Computed values

[PBEsol+DMFT] CrRh₆Ga (P4/mmm, #123), neutral Ga monovacancy, 32 atoms/cell: largest persistent d-electron local moment in the paramagnet = 1.371 μB, largest unscreened (instantaneous) d-shell local moment = 2.516 μB